Calculated properties

Within r²SCAN, trigonal ScAl₅N₅ (space group No. 156) is found to have an Ep,mid/Ep,max of the three principal plasma energies of 1, a fraction of incident solar radiation absorbed by a flat surface of 77 %, a visible light transmission (VLT) at 200 nm film thickness of 7 %, a −Re(ε)/Im(ε) at a wavelength of 555 nm of 0.00, a reflectance (555 nm) of 17 % and an absolute reflectance anisotropy between polarizations at 555 nm of 9 points.
Within r2SCAN+rVV10, stannite-type Cu₂ZnGeTe₄ (remark: only rough, in a semimetal) is found to have an Ep,mid/Ep,max of the three principal plasma energies of 1.
Within r²SCAN, monoclinic Ag₃In₈Ga (space group No. 5) is found to have an Ep,mid/Ep,max of the three principal plasma energies of 0.94, a fraction of incident solar radiation absorbed by a flat surface of 20 %, a visible light transmission (VLT) at 10 nm film thickness of 14 %, a −Re(ε)/Im(ε) at a wavelength of 633 nm of 1.13, a reflectance (633 nm) of 81 % and an absolute reflectance anisotropy between polarizations at 633 nm of 4 points.
Within r²SCAN, tetragonal Li₃MgSi₄ (space group No. 76) is found to have an Ep,mid/Ep,max of the three principal plasma energies of 0.86, a fraction of incident solar radiation absorbed by a flat surface of 46 %, a visible light transmission (VLT) at 10 nm film thickness of 18 %, a −Re(ε)/Im(ε) at a wavelength of 300 nm of 0.50, a reflectance (300 nm) of 59 % and an absolute reflectance anisotropy between polarizations at 300 nm of 2 points.
rocksalt YTe was studied in r²SCAN, where its Ep,mid/Ep,max of the three principal plasma energies equals 1, its fraction of incident solar radiation absorbed by a flat surface equals 42 %, its visible light transmission (VLT) at 10 nm film thickness equals 78 %, its −Re(ε)/Im(ε) at a wavelength of 633 nm equals 0.82, its reflectance (633 nm) equals 48 % and its absolute reflectance anisotropy between polarizations at 633 nm equals 0 points.
Mg8Ti4C2O9N (space group P-3m1) was studied in r²SCAN, where its Ep,mid/Ep,max of the three principal plasma energies equals 1, its fraction of incident solar radiation absorbed by a flat surface equals 63 %, its visible light transmission (VLT) at 200 nm film thickness equals 11 %, its −Re(ε)/Im(ε) at a wavelength of 555 nm equals 0.00, its reflectance (555 nm) equals 7 % and its absolute reflectance anisotropy between polarizations at 555 nm equals 5 points.
Within r²SCAN, orthorhombic MgAl₅ (space group No. 63) is found to have an Ep,mid/Ep,max of the three principal plasma energies of 0.97, a fraction of incident solar radiation absorbed by a flat surface of 8 %, a visible light transmission (VLT) at 10 nm film thickness of 10 %, a −Re(ε)/Im(ε) at a wavelength of 633 nm of 3.09, a reflectance (633 nm) of 92 % and an absolute reflectance anisotropy between polarizations at 633 nm of 1 points.
Within r²SCAN, orthorhombic Ba₂TaO₄ (space group No. 62) (remark: only rough, in a semimetal) is found to have an Ep,mid/Ep,max of the three principal plasma energies of 0.88.
FeInSn2O6 (space group R3) was studied in r²SCAN, where its Ep,mid/Ep,max of the three principal plasma energies equals 0.96, its fraction of incident solar radiation absorbed by a flat surface equals 72 %, its visible light transmission (VLT) at 10 nm film thickness equals 91 %, its −Re(ε)/Im(ε) at a wavelength of 633 nm equals 0.00, its reflectance (633 nm) equals 7 % and its average interband ε2 from 800 to 2500 nm equals 5.6.
Within r²SCAN, rhombohedral Li₁₉Cu₂Zn₃Si₈ (space group No. 160) is found to have an Ep,mid/Ep,max of the three principal plasma energies of 1, a fraction of incident solar radiation absorbed by a flat surface of 54 %, a visible light transmission (VLT) at 10 nm film thickness of 45 %, a −Re(ε)/Im(ε) at a wavelength of 633 nm of 0.00, a reflectance (633 nm) of 30 % and an absolute reflectance anisotropy between polarizations at 633 nm of 25 points.
Within r2SCAN+rVV10, rhombohedral Tl₃HfS₂ (space group No. 160) is found to have an Ep,mid/Ep,max of the three principal plasma energies of 1, a fraction of incident solar radiation absorbed by a flat surface of 40 %, a visible light transmission (VLT) at 10 nm film thickness of 38 %, a −Re(ε)/Im(ε) at a wavelength of 633 nm of 0.51, a reflectance (633 nm) of 64 % and an absolute reflectance anisotropy between polarizations at 633 nm of 3 points.
rhombohedral Sn₂SbTe (space group No. 166) was studied in r²SCAN, where its Ep,mid/Ep,max of the three principal plasma energies equals 1, its fraction of incident solar radiation absorbed by a flat surface equals 26 %, its visible light transmission (VLT) at 10 nm film thickness equals 12 %, its −Re(ε)/Im(ε) at a wavelength of 532 nm equals 0.78, its reflectance (532 nm) equals 75 % and its absolute reflectance anisotropy between polarizations at 532 nm equals 1 points.